Calculated properties

We ran PBEsol on a 2D sheet of AlBP2 and found that its mean distance to the closest neighbouring atom is 1.962 Å, its out-of-plane distance between the outermost atoms is 0.000 Å, its unit cell dimension a is 3.477 Å, its lattice constant b is 6.316 Å and its d_avg (P site to first-shell neighbours) is 1.910 Å.

When a 2D sheet of WHfTe4 (under an in-plane biaxial strain of +1%) is calculated with PBE, the mean distance to the closest neighbouring atom is 2.797 Å, the out-of-plane distance between the outermost atoms is 3.834 Å, the min. W–1NN distance is 2.779 Å and the longest W–X distance (X = first-shell neighbor) is 2.794 Å.

We ran PBEsol on natroxalate (NaCO2) (under uniaxial strain of +1% in the [010] direction, other dimensions fixed) and found that its mean distance to the closest neighbouring atom is 1.537 Å, its min. Na–1NN distance is 2.350 Å and its longest Na–X distance (X = first-shell neighbor) is 2.534 Å.

When a 2D sheet of GaTe (gallium telluride) (+1.5% uniaxial strain along the shortest lattice vector, other dimensions fixed) is calculated with PBEsol, the mean distance to the closest neighbouring atom is 2.553 Å, the out-of-plane distance between the outermost atoms is 4.962 Å, the min. Ga–1NN distance is 2.438 Å and the longest Ga–X distance (X = first-shell neighbor) is 2.676 Å.